DFT results

formula & symmetry & case & theory & remark & result \\
\hline
dissociation of Al(N(CH$_3$)$_2$)3Cl* into Al(N(CH$_3$)$_2$)3* and Cl* on Al/Ir-terminated IrAl(110) & - & - & harmonic transition-state theory on r2SCAN+rVV10//rev-vdW-DF2 & the same calculation in rev-vdW-DF2 missed its lab check on barriers & log10(k$_1$/s⁻¹), forward step, T = 200 °C 3.1; log10(k$_1$/s⁻¹), forward step, T = 300 °C 4.9; log10(k$_1$/s⁻¹), forward step, T = 400 °C 6.2; log₁₀(k_−1/s⁻¹), reverse step, per site with θ = 1 for each reacting adsorbate, T = 300 °C 2.2 \\
wz-Zn$_{0.67}$Mg$_{0.33}$O with In and compensating vacancies on 8.33% and 4.17% of the cation lattice sites, respectively & - & zero stress, one Zn$_{26}$Mg$_{16}$In$_4$O$_{48}$ special quasirandom structure (SQS) & r²SCAN & the same calculation in r2SCAN+rVV10 missed its lab check & ε$_∞$,⊥ 3.66; ε$_{zz}$^∞ (z ∥ c) 3.74 \\
RuAl & No. 221 & free-standing (111) nanofilm (thickness 1.12 nm), 13 atomic layers thick, Al-terminated top and bottom, top side covered with 6.5 ordered H adatoms per nm² & r²SCAN & this method missed its lab check on elements' work functions & (Φ$_{top}$ + Φ$_{bottom}$)/2 4.58 eV \\
the aqueous cleavage of the Si-O bond of Si(C3H7)(OH)2-OSiH3 (a cluster model of a low-k film or a silane's monolayer) by acid hydrolysis with H3O⁺ & - & 3 further explicit waters, etchant at 1 mol/L, associative path & r2SCAN-D4/SMD//B3LYP-D4 & this method missed its lab check; in ωB97M-V/SMD it lies below a neighboring minimum, so is no barrier from that side; probably too high, as the hydronium must stay beside the bond & ΔG$_{TS1}$ vs. isolated reactants (Si–O bond making plus 2 H transfers, T = 25 °C) 86.4 kJ mol⁻¹ \\